Relaxed structures from a DFT study of these cases:
- an O vacancy with added N near the interface of amorphous HfO2 on amorphous In2O3
- an O vacancy near the interface of amorphous HfO2 on amorphous In2O3

They can include metastable forms and reference structures, such as a clean host or a free molecule. Learned potentials proposed many of the starting structures, and made any amorphous part.

A periodic cell (Hf40In52NO157, charge +5), relaxed in r2SCAN:
250
Lattice="11 0 0 0 11 0 0 0 26.2338" pbc="T T T"
O 7.666 3.757 0.007
O 10.915 9.607 0.058
Hf 7.647 8.259 0.17
O 5.88 9.526 0.185
Hf 5.587 5.403 0.289
In 9.557 0.159 0.417
O 9.518 7.241 0.394
O 10.737 4.663 0.548
In 1.864 5.666 0.467
O 1.381 0.952 0.555
O 7.59 1.007 0.629
O 3.947 6.473 0.613
O 2.547 3.726 1.063
O 2.782 9.572 1.271
In 5.73 0.355 1.406
In 4.489 8.329 1.499
In 0.653 2.875 1.553
O 8.624 9.523 1.57
O 3.841 1.34 1.673
O 9.89 1.745 1.752
O 6.618 7.333 1.755
In 10.739 8.513 1.898
In 7.984 2.862 2.008
O 5.577 4.574 2.091
O 1.075 6.8 2.238
In 10.037 5.669 2.361
In 2.24 0.187 2.528
O 6.22 1.954 2.73
In 4.226 3.078 2.771
O 5.566 9.841 2.976
O 8.25 4.766 3.084
O 0.273 4.257 3.179
O 0.339 10.086 3.179
In 7.531 8.995 3.261
O 1.244 1.82 3.428
In 6.385 5.989 3.406
O 4.282 7.292 3.426
O 9.538 7.53 3.415
In 10.237 0.96 3.742
In 2.353 6.347 3.856
O 8.55 2.129 3.998
O 3.284 4.417 4.133
O 2.877 10.541 4.508
In 6.595 1.009 4.597
O 8.233 10.5 4.571
O 4.478 2.019 4.657
O 7.003 7.564 4.681
In 1.349 3.525 4.785
In 4.382 8.97 4.759
In 1.079 9.637 5.2
In 8.432 3.778 5.25
O 6.395 5.001 5.28
O 2.39 7.989 5.289
In 9.072 7.4 5.46
O 10.894 0.392 5.648
O 1.269 5.586 5.66
In 4.905 3.665 5.831
O 5.366 10.627 5.824
O 10.493 3.159 6.001
In 3.521 0.835 6.144
O 6.933 2.451 6.094
O 9.034 5.524 6.248
O 10.502 8.732 6.404
O 2.165 2.546 6.512
In 9.187 10.433 6.46
In 6.145 6.496 6.727
O 4.737 8.04 6.749
In 2.685 6.681 6.982
O 4.231 5.206 7.149
O 7.771 8.092 7.101
In 10.821 4.892 7.167
In 0.424 1.704 7.393
O 4.606 2.332 7.54
O 2.119 10.778 7.474
In 6.043 9.575 7.556
O 7.697 10.972 7.745
In 6.599 1.764 8.084
O 10.371 0.113 8.252
In 3.073 3.552 8.338
O 1.647 5.053 8.279
O 7.357 3.701 8.521
In 0.606 9.414 8.519
O 1.748 7.714 8.566
O 10.476 3.189 8.791
O 6.398 6.337 8.833
O 4.997 10.993 8.788
O 9.984 5.99 8.939
In 8.416 7.495 8.979
In 3.012 0.282 9.433
O 1.883 2.041 9.354
O 6.746 9.061 9.537
In 8.968 4.288 9.744
In 5.966 4.514 9.808
In 0.965 6.227 9.836
O 9.788 8.929 9.764
In 8.953 10.889 9.771
O 7.359 1.194 10.123
O 4.102 3.877 10.145
O 1.517 10.079 10.348
In 5.745 7.504 10.492
In 0.475 2.861 10.66
In 5.929 10.668 10.729
O 8.022 6.876 10.973
O 10.006 1.214 11.205
O 3.652 7.231 11.204
O 3.966 0.208 11.319
O 7.43 3.926 11.251
O 1.56 4.768 11.329
O 10.024 4.088 11.649
O 0.489 7.301 11.568
In 2.159 8.642 11.614
O 5.612 5.84 11.798
In 3.568 4.974 11.87
In 9.487 8.132 11.892
In 8.037 2.126 12.046
O 5.797 8.891 12.148
O 8.459 10.015 12.1
O 6.436 0.806 12.589
In 7.648 5.454 12.698
In 4.444 1.492 12.817
O 1.16 2.195 12.777
In 10.115 0.035 12.944
In 0.115 5.562 12.906
N 1.916 1.258 13.092
O 4.412 3.464 13.142
Hf 4.832 7.473 13.348
O 9.308 6.561 13.354
O 3.135 8.637 13.412
O 10.72 9.182 13.496
In 6.923 9.997 13.685
O 9.309 1.802 13.835
O 1.355 0.447 13.89
O 3.699 5.827 13.962
O 7.142 3.62 14.099
O 6.362 6.216 14.207
O 1.027 4.232 14.273
O 4.161 0.575 14.631
O 0.67 6.755 14.745
Hf 10.942 2.751 14.849
Hf 5.192 4.374 14.825
O 5.708 8.585 14.817
In 2.892 9.941 14.903
O 8.356 9.015 15.051
O 7.024 0.493 15.277
Hf 10.455 8.248 15.322
Hf 7.84 2.411 15.575
Hf 2.229 5.715 15.557
O 9.574 3.841 15.669
O 3.422 3.998 15.892
O 1.198 9.283 15.873
Hf 7.015 7.324 15.953
O 5.779 2.776 16.193
O 9.015 6.737 16.249
O 9.388 1.052 16.382
O 1.009 2.07 16.371
O 3.114 7.225 16.421
Hf 4.943 0.759 16.51
O 5.842 5.586 16.509
Hf 8.15 10.346 16.701
O 3.804 10.006 16.811
O 9.988 9.466 17.073
O 1.459 5.027 17.308
O 7.909 3.401 17.418
Hf 9.203 5.012 17.357
O 6.995 8.718 17.36
Hf 2.344 8.647 17.546
O 6.465 0.254 17.694
Hf 0.035 0.782 17.658
Hf 2.499 3.246 17.654
O 3.573 1.43 17.756
Hf 6.166 4.271 17.975
O 0.629 7.528 18.093
O 7.579 5.759 18.365
O 1.213 10.325 18.377
O 4.274 3.802 18.485
O 10.435 4.592 18.825
O 1.356 1.825 18.922
O 8.491 10.286 18.876
O 9.931 1.655 19.073
Hf 10.21 8.792 19.085
Hf 6.452 9.813 19.159
Hf 1.115 5.922 19.349
O 3.164 9.127 19.378
Hf 2.858 0.255 19.458
O 2.026 4.011 19.628
O 3.05 6.374 19.57
O 5.776 7.999 19.553
O 8.981 7.449 19.855
O 4.904 10.916 19.87
O 6.058 4.577 20.091
Hf 0.112 3.079 20.155
Hf 7.104 6.547 20.247
Hf 8.825 0.672 20.51
Hf 4.013 3.833 20.506
O 10.439 10.144 20.529
O 7.139 1.918 20.646
O 0.423 7.677 20.625
Hf 3.959 7.702 20.614
O 3.589 1.858 20.773
O 7.114 10.341 21.073
O 0.219 5.089 21.186
O 1.923 10.863 21.243
O 8.378 5.283 21.334
O 9.496 2.599 21.367
Hf 5.543 0.922 21.541
O 5.439 6.673 21.581
Hf 7.382 3.626 21.844
Hf 9.839 6.697 21.884
Hf 0.845 9.27 21.907
O 1.024 2.629 21.971
O 3.135 4.838 22.002
O 7.78 7.698 22.038
O 2.729 8.15 22.138
O 5.29 2.979 22.168
O 9.143 0.284 22.457
O 9.985 8.646 22.736
O 4.21 10.996 22.694
Hf 2.413 1.179 22.827
Hf 7.998 9.643 22.931
Hf 1.262 4.556 23.015
O 0.594 6.581 23.248
Hf 10.171 1.9 23.276
O 6.408 4.841 23.3
Hf 6.442 6.86 23.41
O 6.697 0.45 23.531
O 0.698 0.633 23.648
O 8.172 2.996 23.563
Hf 4.373 4.441 23.638
O 6.173 8.905 23.695
O 2.887 2.91 23.854
O 9.165 6.386 23.944
O 4.522 6.483 24.028
O 1.154 9.098 23.957
O 10.755 3.742 24.063
Hf 2.621 7.397 24.081
Hf 4.979 10.4 24.516
O 2.429 5.307 24.552
O 3.056 0.44 24.786
Hf 10.476 7.926 24.755
O 8.641 9.172 24.868
O 9.245 1.306 24.991
O 3.546 8.957 25.001
Hf 7.262 1.897 25.05
In 9.259 4.713 25.217
O 4.844 3.872 25.534
O 6.855 6.623 25.47
O 5.342 1.18 25.593
O 1.276 7.426 25.723
Hf 1.858 10.104 25.717
In 3.317 2.211 25.949

A periodic cell (Hf40In52NO157, charge +4, net moment 1 μB), relaxed in r2SCAN:
250
Lattice="11 0 0 0 11 0 0 0 26.2338" pbc="T T T"
O 7.662 3.742 0.007
O 10.927 9.581 0.084
Hf 7.652 8.237 0.179
O 5.889 9.504 0.187
Hf 5.613 5.366 0.294
In 9.55 0.126 0.405
O 9.524 7.228 0.425
O 1.395 0.916 0.544
O 10.734 4.638 0.54
In 1.881 5.639 0.477
O 7.587 0.982 0.601
O 3.969 6.433 0.628
O 2.544 3.689 1.063
O 2.804 9.534 1.315
In 5.728 0.327 1.396
In 4.511 8.291 1.508
In 0.643 2.854 1.553
O 8.624 9.513 1.583
O 3.837 1.307 1.673
O 9.886 1.712 1.74
O 6.623 7.311 1.765
In 10.736 8.499 1.933
In 7.981 2.846 2.002
O 5.588 4.546 2.103
O 1.073 6.774 2.248
In 10.029 5.655 2.35
In 2.242 0.165 2.551
O 6.222 1.921 2.714
In 4.22 3.056 2.76
O 5.562 9.817 2.975
O 8.243 4.754 3.082
O 0.25 4.23 3.176
O 0.349 10.069 3.205
In 7.529 8.98 3.271
O 1.235 1.801 3.423
In 6.376 5.976 3.422
O 4.284 7.265 3.443
O 9.531 7.512 3.43
In 10.225 0.934 3.737
In 2.347 6.337 3.871
O 8.547 2.12 3.984
O 3.276 4.395 4.124
O 2.882 10.534 4.523
In 6.585 0.999 4.597
O 8.227 10.496 4.568
O 4.482 2.003 4.65
O 6.996 7.557 4.688
In 1.336 3.508 4.784
In 4.379 8.952 4.767
In 8.438 3.769 5.24
O 6.385 4.995 5.294
O 2.378 7.983 5.297
In 1.089 9.655 5.263
In 9.056 7.394 5.479
O 10.864 0.392 5.651
O 1.269 5.57 5.66
In 4.881 3.661 5.819
O 5.361 10.609 5.826
O 10.489 3.149 5.993
O 6.938 2.447 6.084
In 3.526 0.823 6.163
O 9.035 5.511 6.24
O 10.481 8.73 6.421
O 2.163 2.53 6.505
In 9.16 10.432 6.47
In 6.127 6.471 6.764
O 4.719 8.018 6.752
In 2.671 6.677 6.998
O 4.216 5.194 7.147
O 7.747 8.084 7.115
In 10.817 4.878 7.172
In 0.413 1.689 7.402
O 2.054 10.745 7.435
O 4.603 2.317 7.524
In 6.007 9.557 7.579
O 7.65 10.967 7.737
In 6.593 1.785 8.076
O 10.321 0.108 8.254
In 3.072 3.542 8.348
O 1.644 5.052 8.284
O 7.341 3.719 8.527
In 0.536 9.386 8.535
O 1.727 7.714 8.574
O 10.476 3.203 8.768
O 4.893 10.931 8.776
O 9.964 6.001 8.922
O 6.385 6.344 8.862
In 8.383 7.48 8.998
O 1.849 2.026 9.315
In 2.931 0.244 9.431
O 6.714 9.076 9.568
In 8.969 4.281 9.741
In 0.935 6.223 9.847
O 9.738 8.929 9.764
In 8.873 10.881 9.769
In 5.97 4.503 9.866
O 7.249 1.182 10.096
O 4.096 3.835 10.152
O 1.437 10.068 10.36
In 5.769 7.504 10.572
In 0.474 2.881 10.659
In 5.836 10.674 10.732
O 8.002 6.916 11.015
O 9.893 1.265 11.127
O 3.88 0.181 11.321
O 7.486 3.897 11.271
O 1.608 4.817 11.328
O 3.679 7.301 11.322
O 10.08 4.226 11.581
O 0.48 7.329 11.564
O 5.633 5.744 11.71
In 2.131 8.678 11.666
In 3.595 5.013 11.879
In 9.476 8.174 11.912
In 7.973 2.059 12.04
O 8.47 10.089 12.101
O 5.791 8.907 12.204
O 6.33 0.825 12.581
O 0.95 2.272 12.672
In 7.661 5.462 12.71
In 4.294 1.534 12.785
In 10.218 0.106 12.868
In 0.142 5.591 12.911
N 1.871 1.415 13.067
O 4.451 3.499 13.14
O 9.321 6.594 13.376
Hf 4.749 7.611 13.467
O 3.083 8.789 13.485
O 10.703 9.204 13.465
In 6.932 10.049 13.675
O 9.293 1.819 13.818
O 1.202 0.598 13.966
O 3.708 5.873 13.969
O 7.169 3.695 14.125
O 6.33 6.283 14.171
O 1.078 4.284 14.304
O 4.154 0.642 14.621
O 0.695 6.78 14.742
Hf 0.065 2.716 14.758
Hf 5.218 4.405 14.815
O 5.711 8.662 14.883
In 2.676 10.202 14.875
O 8.338 9.003 15.029
O 7.051 0.516 15.268
Hf 10.418 8.233 15.275
Hf 7.913 2.426 15.533
Hf 2.246 5.728 15.556
O 9.658 3.776 15.653
O 3.452 4.023 15.892
Hf 7.037 7.337 15.927
O 1.126 9.294 15.866
O 5.816 2.794 16.188
O 9.017 6.691 16.212
O 9.418 1.001 16.389
O 1.047 2.118 16.39
O 3.157 7.243 16.409
Hf 4.973 0.794 16.467
O 5.904 5.594 16.507
Hf 8.167 10.33 16.691
O 3.694 10.111 16.767
O 9.934 9.332 17.074
Hf 9.257 4.978 17.316
O 1.514 5.071 17.336
O 7.957 3.386 17.394
O 7.035 8.682 17.382
Hf 2.349 8.674 17.469
Hf 2.534 3.273 17.649
O 6.455 0.198 17.665
Hf 0.06 0.829 17.653
O 3.644 1.488 17.76
Hf 6.215 4.267 17.963
O 0.685 7.54 18.138
O 7.648 5.717 18.389
O 1.174 10.328 18.375
O 4.305 3.866 18.48
O 10.479 4.601 18.816
O 1.394 1.831 18.92
O 8.52 10.312 18.87
O 9.951 1.688 19.071
Hf 10.262 8.812 19.1
Hf 6.486 9.795 19.15
O 3.193 9.098 19.304
Hf 2.896 0.244 19.384
Hf 1.155 5.941 19.368
O 2.05 4.01 19.633
O 5.804 7.989 19.564
O 3.098 6.321 19.68
O 9.013 7.471 19.875
O 4.924 10.893 19.856
Hf 0.141 3.093 20.142
O 6.094 4.572 20.101
Hf 7.14 6.54 20.239
Hf 8.842 0.674 20.499
Hf 4.034 3.872 20.497
O 7.158 1.93 20.639
Hf 3.976 7.738 20.622
O 10.448 10.187 20.56
O 3.634 1.869 20.746
O 0.446 7.73 20.675
O 7.124 10.342 21.068
O 0.238 5.105 21.19
O 2.019 10.84 21.167
O 9.527 2.598 21.372
O 8.402 5.292 21.356
Hf 5.557 0.929 21.502
O 5.452 6.67 21.579
Hf 7.395 3.634 21.846
Hf 9.868 6.729 21.884
O 1.06 2.643 21.961
O 3.14 4.808 22.033
Hf 0.849 9.372 21.968
O 7.798 7.698 22.053
O 5.308 2.976 22.176
O 2.753 8.191 22.161
O 9.093 0.299 22.457
O 4.243 0.006 22.682
Hf 2.45 1.17 22.755
O 9.993 8.661 22.775
Hf 7.999 9.638 22.939
Hf 1.27 4.549 23.018
Hf 10.193 1.865 23.239
O 0.673 0.469 23.339
O 6.421 4.83 23.314
O 0.613 6.568 23.27
Hf 6.438 6.85 23.402
O 6.71 0.428 23.554
O 8.19 2.988 23.567
Hf 4.383 4.412 23.651
O 6.168 8.895 23.688
O 2.898 2.866 23.865
O 9.194 6.37 23.963
O 4.523 6.459 24.024
O 1.166 9.062 24.006
O 10.785 3.687 24.069
Hf 2.625 7.373 24.077
Hf 4.967 10.378 24.503
O 2.436 5.28 24.564
O 2.99 0.384 24.739
Hf 10.487 7.901 24.778
O 8.642 9.165 24.89
O 9.28 1.287 24.976
Hf 7.269 1.861 25.029
O 3.569 8.918 25.03
In 9.267 4.661 25.191
O 4.848 3.845 25.546
O 6.853 6.614 25.471
O 5.314 1.151 25.582
O 1.298 7.407 25.749
Hf 1.886 10.032 25.768
In 3.296 2.156 25.938

A periodic cell (Hf40In52NO157, charge +5), relaxed in r2SCAN:
250
Lattice="11 0 0 0 11 0 0 0 26.2338" pbc="T T T"
O 7.666 3.788 0.03
O 10.912 9.614 0.05
Hf 7.659 8.257 0.165
O 5.89 9.525 0.176
Hf 5.64 5.407 0.311
In 9.577 0.178 0.442
O 9.526 7.245 0.378
In 1.887 5.688 0.465
O 1.365 0.945 0.569
O 7.6 1.019 0.644
O 10.746 4.677 0.562
O 3.98 6.467 0.601
O 2.563 3.736 1.058
O 2.788 9.575 1.258
In 5.736 0.349 1.409
In 4.49 8.324 1.494
In 0.671 2.887 1.555
O 8.628 9.524 1.566
O 3.842 1.336 1.67
O 6.626 7.294 1.729
O 9.897 1.775 1.762
In 10.746 8.516 1.894
In 7.979 2.868 2.024
O 5.595 4.559 2.107
O 1.093 6.821 2.224
In 10.053 5.668 2.378
In 2.237 0.18 2.527
O 6.217 1.944 2.737
In 4.234 3.068 2.778
O 5.565 9.821 2.961
O 8.266 4.766 3.104
O 0.356 4.303 3.173
O 0.335 10.09 3.177
In 7.537 8.991 3.256
O 1.245 1.82 3.428
In 6.374 5.989 3.421
O 4.282 7.276 3.421
O 9.549 7.528 3.415
In 10.24 0.967 3.748
In 2.341 6.326 3.855
O 8.545 2.12 4
O 3.305 4.407 4.145
O 2.873 10.528 4.503
In 6.584 0.994 4.602
O 8.22 10.495 4.568
O 4.475 1.997 4.659
O 7.005 7.567 4.67
In 1.364 3.509 4.794
In 4.374 8.951 4.757
In 1.075 9.631 5.209
In 8.427 3.772 5.252
O 6.39 4.999 5.292
O 2.379 7.976 5.28
In 9.055 7.389 5.462
O 10.875 0.376 5.648
O 1.278 5.57 5.669
In 4.895 3.653 5.825
O 5.356 10.6 5.829
O 10.493 3.145 5.977
O 6.929 2.444 6.086
In 3.517 0.811 6.151
O 9.034 5.514 6.248
O 10.489 8.715 6.403
O 2.164 2.52 6.508
In 9.164 10.413 6.458
O 4.714 8.013 6.745
In 6.122 6.468 6.762
In 2.683 6.673 6.984
O 7.745 8.093 7.102
In 10.82 4.868 7.158
O 4.223 5.187 7.153
In 0.413 1.678 7.389
O 4.603 2.306 7.527
O 2.079 10.737 7.452
In 6.007 9.544 7.581
O 7.659 10.947 7.736
In 6.586 1.752 8.066
O 10.337 0.088 8.245
In 3.073 3.532 8.337
O 1.637 5.032 8.283
O 7.339 3.685 8.514
In 0.567 9.377 8.51
O 1.749 7.698 8.575
O 10.48 3.171 8.763
O 4.923 10.945 8.785
O 9.954 5.97 8.926
O 6.396 6.352 8.854
In 8.378 7.452 8.971
O 1.854 2.013 9.301
In 2.947 0.244 9.433
O 6.708 9.074 9.593
In 8.969 4.243 9.717
O 9.75 8.893 9.735
In 8.902 10.841 9.749
In 5.97 4.489 9.825
In 0.929 6.206 9.82
O 7.311 1.155 10.094
O 4.077 3.865 10.138
O 1.448 10.056 10.358
In 5.797 7.508 10.622
In 0.489 2.814 10.655
In 5.839 10.679 10.734
O 7.992 6.906 11.006
O 10.011 1.231 11.155
O 3.895 0.25 11.323
O 7.506 3.877 11.269
O 1.612 4.855 11.379
O 3.7 7.336 11.412
O 0.45 7.297 11.526
O 10.102 4.126 11.556
O 5.661 5.694 11.617
In 2.083 8.653 11.677
In 3.626 5.104 11.836
In 9.461 8.134 11.873
In 8.037 2.027 11.971
O 8.495 10.073 12.067
O 5.774 8.919 12.263
O 2.002 2.367 12.38
O 6.365 0.829 12.573
In 7.58 5.473 12.703
In 4.392 1.604 12.754
In 0.072 5.53 12.83
In 10.266 10.993 12.84
O 4.496 3.586 13.104
O 9.285 6.552 13.363
O 10.697 9.046 13.435
N 2.014 2.787 13.533
O 2.996 8.948 13.504
Hf 4.641 7.772 13.582
In 6.975 10.056 13.659
O 9.092 1.722 13.806
O 0.981 3.519 13.867
O 3.649 5.941 13.992
O 0.742 0.669 14.127
O 6.245 6.361 14.148
O 7.092 3.804 14.152
O 3.951 0.78 14.568
O 0.631 6.407 14.701
Hf 5.151 4.474 14.809
In 2.327 10.427 14.776
O 5.71 8.742 14.957
O 8.342 8.978 15.001
Hf 10.719 2.197 15.066
Hf 10.376 8.091 15.232
O 7.014 0.519 15.27
Hf 7.728 2.477 15.48
O 9.608 3.763 15.622
Hf 2.311 5.808 15.674
O 1.131 9.006 15.765
O 3.359 4.052 15.873
Hf 7.008 7.332 15.928
O 5.712 2.795 16.136
O 8.986 6.65 16.192
O 9.504 1.034 16.345
Hf 4.848 0.74 16.407
O 5.873 5.606 16.507
O 3.289 7.22 16.509
O 1 2.061 16.592
O 3.551 10.127 16.557
Hf 8.141 10.315 16.666
O 9.919 9.306 17.009
Hf 9.223 4.934 17.305
O 7.885 3.354 17.365
O 1.5 5.055 17.359
Hf 2.361 8.712 17.428
O 7.101 8.675 17.389
O 6.343 0.124 17.607
Hf 2.487 3.241 17.691
O 3.585 1.424 17.781
Hf 0.01 0.806 17.866
Hf 6.176 4.266 17.966
O 0.692 7.53 18.092
O 1.21 10.31 18.334
O 7.628 5.697 18.373
O 4.278 3.816 18.47
O 10.454 4.617 18.813
O 8.538 10.425 18.794
Hf 10.236 8.774 19.028
O 1.359 1.787 19.083
O 9.871 1.803 19.126
Hf 6.504 9.828 19.157
O 3.214 9.143 19.273
Hf 1.145 5.943 19.351
Hf 2.898 0.259 19.482
O 5.808 8.02 19.525
O 2.033 4.008 19.638
O 3.091 6.335 19.637
O 8.961 7.505 19.829
O 4.939 10.892 19.913
O 6.061 4.584 20.081
Hf 0.109 3.137 20.215
Hf 7.123 6.551 20.218
O 10.466 10.184 20.45
Hf 8.84 0.71 20.543
Hf 4.031 3.868 20.504
O 0.417 7.683 20.608
Hf 3.982 7.744 20.577
O 7.156 1.946 20.662
O 3.639 1.874 20.765
O 7.184 10.364 21.056
O 0.227 5.101 21.199
O 8.395 5.3 21.318
O 1.95 10.866 21.26
O 9.502 2.632 21.436
O 5.446 6.699 21.544
Hf 5.561 0.952 21.558
Hf 7.402 3.651 21.868
Hf 9.844 6.713 21.885
Hf 0.852 9.277 21.881
O 1.038 2.645 22.009
O 3.136 4.825 22.019
O 7.793 7.705 22.038
O 2.736 8.184 22.098
O 5.309 3.003 22.183
O 9.197 0.286 22.472
O 4.222 0.032 22.71
O 9.995 8.664 22.712
Hf 2.425 1.196 22.852
Hf 8.018 9.656 22.927
Hf 1.276 4.574 23.038
O 0.628 6.612 23.228
Hf 10.19 1.92 23.321
O 6.416 4.88 23.283
Hf 6.418 6.897 23.386
O 6.718 0.48 23.525
O 8.181 3.039 23.604
Hf 4.388 4.46 23.644
O 0.724 0.67 23.709
O 6.174 8.941 23.661
O 2.911 2.923 23.876
O 9.215 6.391 23.937
O 1.157 9.125 23.933
O 4.506 6.515 23.977
O 10.776 3.761 24.097
Hf 2.621 7.421 24.052
Hf 4.988 10.414 24.522
O 2.442 5.328 24.561
Hf 10.489 7.943 24.747
O 3.075 0.457 24.808
O 8.643 9.167 24.855
O 9.246 1.313 25.01
O 3.549 8.976 24.979
Hf 7.269 1.914 25.067
In 9.267 4.738 25.236
O 6.86 6.639 25.437
O 4.88 3.894 25.533
O 5.359 1.192 25.601
O 1.29 7.449 25.709
Hf 1.857 10.12 25.71
In 3.345 2.231 25.955

A periodic cell (Hf40In52NO157, charge +4, net moment 1 μB), relaxed in r2SCAN:
250
Lattice="11 0 0 0 11 0 0 0 26.2338" pbc="T T T"
O 7.668 3.779 0.024
O 10.917 9.609 0.06
Hf 7.658 8.252 0.163
O 5.891 9.523 0.176
Hf 5.632 5.411 0.311
In 9.571 0.168 0.429
O 9.525 7.245 0.384
In 1.882 5.681 0.464
O 1.375 0.944 0.56
O 7.598 1.011 0.632
O 10.743 4.673 0.558
O 3.973 6.467 0.605
O 2.557 3.73 1.058
O 2.791 9.569 1.262
In 5.736 0.348 1.404
In 4.494 8.322 1.5
In 0.665 2.88 1.554
O 8.626 9.522 1.567
O 3.841 1.332 1.67
O 6.618 7.289 1.725
O 9.896 1.759 1.756
In 10.743 8.517 1.909
In 7.982 2.865 2.018
O 5.589 4.562 2.108
O 1.085 6.81 2.229
In 10.046 5.667 2.378
In 2.237 0.175 2.532
O 6.221 1.941 2.729
In 4.231 3.067 2.774
O 5.566 9.82 2.958
O 8.256 4.766 3.093
O 0.321 4.277 3.174
O 0.341 10.086 3.192
In 7.538 8.996 3.259
O 1.244 1.816 3.423
In 6.378 5.988 3.424
O 4.278 7.277 3.424
O 9.541 7.527 3.42
In 10.239 0.96 3.748
In 2.339 6.332 3.862
O 8.547 2.124 3.993
O 3.294 4.405 4.137
O 2.882 10.531 4.501
In 6.582 0.999 4.604
O 8.223 10.502 4.568
O 4.482 1.999 4.653
O 6.998 7.575 4.665
In 1.351 3.509 4.795
In 4.376 8.948 4.766
In 8.43 3.767 5.256
O 6.388 5.001 5.297
O 2.374 7.98 5.286
In 1.09 9.654 5.252
In 9.043 7.396 5.475
O 10.87 0.391 5.654
O 1.267 5.571 5.654
In 4.887 3.657 5.823
O 5.358 10.6 5.828
O 10.488 3.142 5.984
O 6.936 2.439 6.093
In 3.521 0.816 6.155
O 9.043 5.511 6.231
O 10.473 8.727 6.408
O 2.164 2.517 6.499
In 9.161 10.434 6.467
O 4.709 8.011 6.749
In 6.107 6.454 6.787
In 2.669 6.667 6.987
O 4.218 5.189 7.145
O 7.724 8.064 7.116
In 10.817 4.862 7.169
In 0.419 1.686 7.414
O 2.068 10.706 7.419
O 4.6 2.314 7.514
In 5.999 9.541 7.589
O 7.649 10.94 7.743
In 6.572 1.745 8.079
O 10.328 0.091 8.251
O 1.649 5.04 8.264
In 3.074 3.529 8.357
O 7.347 3.666 8.538
In 0.53 9.359 8.517
O 1.729 7.696 8.567
O 10.528 3.171 8.779
O 4.913 10.962 8.775
O 9.941 5.965 8.917
O 6.385 6.322 8.873
In 8.355 7.435 8.995
O 1.856 1.99 9.276
In 2.927 0.214 9.422
O 6.659 9.054 9.593
In 8.997 4.201 9.729
O 9.717 8.897 9.735
In 0.915 6.202 9.821
In 8.906 10.861 9.777
In 5.987 4.463 9.875
O 7.286 1.143 10.106
O 4.097 3.805 10.156
O 1.422 10.037 10.346
In 5.762 7.488 10.629
In 0.553 2.802 10.726
In 5.813 10.665 10.746
O 7.977 6.917 11.03
O 9.988 1.246 11.163
O 3.847 0.167 11.32
O 7.529 3.868 11.296
O 1.635 4.891 11.324
O 3.694 7.324 11.436
O 10.138 4.169 11.514
O 0.441 7.311 11.527
O 5.649 5.682 11.633
In 2.089 8.652 11.677
In 3.622 5.007 11.897
In 9.456 8.14 11.889
In 7.97 2.002 12.013
O 8.483 10.089 12.078
O 5.77 8.902 12.266
O 1.99 2.333 12.382
O 6.282 0.817 12.575
In 4.237 1.611 12.71
In 7.595 5.469 12.72
In 0.091 5.532 12.844
In 10.264 0.015 12.85
O 4.716 3.544 13.07
N 2.103 3.233 13.346
O 9.299 6.558 13.377
O 10.685 9.06 13.44
O 2.991 8.935 13.518
Hf 4.634 7.748 13.574
In 6.946 10.062 13.659
O 9.102 1.742 13.815
O 0.832 3.644 13.813
O 3.67 5.903 13.99
O 0.734 0.655 14.155
O 7.176 3.833 14.219
O 6.252 6.358 14.151
O 3.914 0.826 14.576
O 0.65 6.466 14.722
Hf 5.192 4.442 14.806
In 2.331 10.438 14.767
Hf 10.806 2.278 14.966
O 5.698 8.735 14.952
O 8.332 8.984 15.002
Hf 10.38 8.1 15.229
O 7.003 0.521 15.265
Hf 7.789 2.466 15.521
Hf 2.318 5.788 15.649
O 9.628 3.754 15.675
O 1.121 9.046 15.775
O 3.386 4.031 15.878
Hf 7.01 7.341 15.919
O 5.745 2.796 16.16
O 8.986 6.657 16.201
O 9.48 1.038 16.344
Hf 4.864 0.756 16.387
O 5.89 5.609 16.514
O 3.271 7.22 16.479
O 1.011 2.094 16.56
O 3.565 10.133 16.559
Hf 8.149 10.327 16.656
O 9.914 9.305 17.015
Hf 9.23 4.941 17.311
O 7.9 3.357 17.409
O 1.523 5.062 17.36
Hf 2.358 8.719 17.402
O 7.093 8.68 17.389
O 6.351 0.136 17.607
Hf 2.503 3.242 17.677
Hf 0.012 0.827 17.8
O 3.602 1.428 17.775
Hf 6.185 4.27 17.966
O 0.698 7.535 18.1
O 1.194 10.322 18.323
O 7.631 5.703 18.391
O 4.289 3.818 18.478
O 10.471 4.618 18.815
O 8.535 10.411 18.804
Hf 10.244 8.785 19.027
O 1.369 1.795 19.052
O 9.891 1.782 19.115
Hf 6.505 9.828 19.14
Hf 1.157 5.944 19.346
O 3.199 9.14 19.263
Hf 2.891 0.26 19.455
O 5.808 8.019 19.526
O 2.041 4.008 19.64
O 3.103 6.328 19.65
O 8.98 7.5 19.842
O 4.931 10.885 19.904
O 6.065 4.585 20.097
Hf 0.121 3.13 20.195
Hf 7.127 6.555 20.218
Hf 8.845 0.702 20.529
Hf 4.031 3.869 20.502
O 10.462 10.175 20.472
O 0.43 7.688 20.617
Hf 3.983 7.755 20.572
O 7.158 1.941 20.656
O 3.64 1.871 20.761
O 7.175 10.361 21.056
O 0.232 5.103 21.199
O 1.957 10.864 21.245
O 8.398 5.302 21.325
O 9.508 2.628 21.419
Hf 5.558 0.945 21.54
O 5.444 6.709 21.549
Hf 7.399 3.65 21.855
Hf 9.851 6.717 21.875
Hf 0.853 9.284 21.886
O 1.044 2.646 22
O 3.139 4.822 22.026
O 7.797 7.706 22.042
O 2.745 8.188 22.104
O 5.309 2.993 22.186
O 9.185 0.289 22.467
O 4.229 0.027 22.705
O 9.997 8.664 22.721
Hf 2.43 1.192 22.836
Hf 8.017 9.655 22.924
Hf 1.276 4.572 23.03
O 0.632 6.609 23.231
Hf 10.191 1.917 23.303
O 6.415 4.875 23.28
Hf 6.418 6.892 23.382
O 6.721 0.469 23.532
O 8.18 3.033 23.592
Hf 4.389 4.449 23.646
O 0.72 0.652 23.668
O 6.176 8.934 23.667
O 2.912 2.912 23.876
O 9.22 6.39 23.94
O 1.16 9.118 23.941
O 4.509 6.505 23.987
O 10.777 3.754 24.09
Hf 2.623 7.414 24.051
Hf 4.988 10.41 24.518
O 2.439 5.321 24.562
Hf 10.49 7.938 24.749
O 3.067 0.445 24.797
O 8.646 9.171 24.86
O 9.253 1.316 25.003
O 3.553 8.967 24.983
Hf 7.271 1.907 25.056
In 9.267 4.728 25.227
O 6.862 6.634 25.437
O 4.875 3.892 25.539
O 5.353 1.19 25.596
O 1.292 7.445 25.713
Hf 1.863 10.106 25.714
In 3.334 2.219 25.953
